Simulation summary

1. substitutional nitrogen impurity (N_O) in low-density (4.75 g cm⁻³) amorphous InGaZnO<sub>4</sub>, O site, original bond lengths 1.82 Å (Ga), 2.07 Å (In), 2.17 Å (In): DD-PBE0 (remark: a learned potential made the glass; not checked against measurements, and a related check on crystals missed; a single hole may be bound too weakly; one site in one model) transition level below conduction band (+1/0) 2.48 eV, transition level below conduction band (0/-1) 0.94 eV, transition level above valence band (+1/0) 1.79 eV, transition level above valence band (0/-1) 3.33 eV